Calculated properties

Ca2LaCu2GaO7 (space group P1) by r2SCAN → elastic constant (C45) -2.0 GPa, elastic constant (C46) 2.7 GPa, elastic constant (C56) 1.6 GPa
La5MgIr3O16 (lanthanum magnesium iridium oxide) (space group P-1) by r2SCAN → elastic constant (C44) 70.4 GPa, elastic constant (C55) 74.1 GPa, elastic constant (C66) 73.3 GPa, elastic constant (C14) 2.4 GPa, elastic constant (C15) 7.5 GPa, elastic constant (C16) -13.6 GPa
NiCuAuIn (space group F-43m) by r2SCAN → elastic constant (C11) 154 GPa, elastic constant (C12) 146 GPa, elastic constant (C44) 78.3 GPa
HgCdSe2 (space group P3m1) by r²SCAN+rVV10 → elastic constant (C11) 71.8 GPa, elastic constant (C12) 47.8 GPa, elastic constant (C13) 39.6 GPa, elastic constant (C33) 82.4 GPa, elastic constant (C44) 11.0 GPa, elastic constant (C14) 0.3 GPa
Y-Sc-Ni compound YScNi10 (space group Pmmm) by r2SCAN → elastic constant (C11) 339 GPa, elastic constant (C12) 105 GPa, elastic constant (C13) 102 GPa, elastic constant (C22) 271 GPa, elastic constant (C23) 121 GPa, elastic constant (C33) 272 GPa
C2H7ClN4O4S (space group P-1) by r²SCAN+rVV10 → elastic constant (C45) 0.4 GPa, elastic constant (C46) -3.3 GPa, elastic constant (C56) 0.1 GPa
Al2Ge2O7 (space group P21/c) by r2SCAN → elastic constant (C44) 70.7 GPa, elastic constant (C55) 77.6 GPa, elastic constant (C66) 66.3 GPa, elastic constant (C15) 35.3 GPa, elastic constant (C25) 16.3 GPa, elastic constant (C35) 10.9 GPa
ordered SrTe0.5Se0.25S0.25 (space group P2/m) by r²SCAN+rVV10 → elastic constant (C46) 10.5 GPa
Ca2Rh3P2 (calcium rhodium phosphide) (space group C2/m) by r2SCAN → elastic constant (C11) 136 GPa, elastic constant (C12) 51.1 GPa, elastic constant (C13) 38.8 GPa, elastic constant (C22) 131 GPa, elastic constant (C23) 72.2 GPa, elastic constant (C33) 164 GPa
Y2In3Ga3 (space group Pmmm) by r2SCAN → elastic constant (C11) 120 GPa, elastic constant (C12) 41.4 GPa, elastic constant (C13) 42.5 GPa, elastic constant (C22) 113 GPa, elastic constant (C23) 45.9 GPa, elastic constant (C33) 106 GPa
RbS2IO8 (space group C2/m) by r2SCAN → elastic constant (C44) 9.2 GPa, elastic constant (C55) 7.4 GPa, elastic constant (C66) 4.7 GPa, elastic constant (C15) 2.6 GPa, elastic constant (C25) -3.8 GPa, elastic constant (C35) -2.2 GPa
Sr2CuGe3 (space group Fmmm) by r2SCAN → elastic constant (C11) 151 GPa, elastic constant (C12) 18.3 GPa, elastic constant (C13) 35.9 GPa, elastic constant (C22) 97.3 GPa, elastic constant (C23) 16.6 GPa, elastic constant (C33) 153 GPa
Nd6Si4S17 (space group P-1) by r2SCAN → elastic constant (C24) 2.7 GPa, elastic constant (C25) -9.0 GPa, elastic constant (C26) -4.1 GPa, elastic constant (C34) 3.8 GPa, elastic constant (C35) -1.6 GPa, elastic constant (C36) -4.7 GPa
BiIn2CrS6 (bismuth indium chromium sulfide) (space group P21/m) by r²SCAN+rVV10 → elastic constant (C46) -0.7 GPa
BaLaAuSe2S (space group Cmcm) by r²SCAN+rVV10 → elastic constant (C44) 24.0 GPa, elastic constant (C55) 27.6 GPa, elastic constant (C66) 36.9 GPa
Sr2TeF2 (space group I4/mmm) by r2SCAN → elastic constant (C11) 107 GPa, elastic constant (C12) 18.1 GPa, elastic constant (C13) 31.1 GPa, elastic constant (C33) 81.8 GPa, elastic constant (C44) 22.2 GPa, elastic constant (C66) 22.2 GPa